CaFe$_4$Si$_6$ [I$\bar{4}$2m, tetragonal] by HSE06 -> theoretical E$_g$ (direct) 0.24 eV
Mn$_2$FeC [P2$_1$/c, monoclinic] by r2SCAN -> plasma energy 2.17 eV, Fermi-surface rms average of v$_F$ 2.00 ×10⁵ m/s, resistivity–mean free path product (ρλ) 22.9 ×10⁻¹⁶ Ω m², minimum unscreened plasma frequency 1.88 eV, ħω_p (max) 2.47 eV, ρλ along the most favorable axis 17.9 ×10⁻¹⁶ Ω m²
SrScAu2Ga2 [P-3m1] by r2SCAN -> shear modulus of elasticity 39.3 GPa, modulus of elasticity in tension 100 GPa, Poisson's ratio σ 0.28, density 8.52 g/cc, bulk modulus B 71.0 GPa, universal anisotropic index 0.79
BaIn$_2$Ga$_2$ [I4/mmm, tetragonal] by r2SCAN (remark: metallic, and in good metals electrons carry most of the heat) -> Pugh's ratio B/G 2.38, longitudinal speed of sound 3.31 km/s, shear sound velocity 1.72 km/s, average speed of sound 1.92 km/s, θ$_D$ 192 K, κ$_L$,min 0.42 W m-1 K-1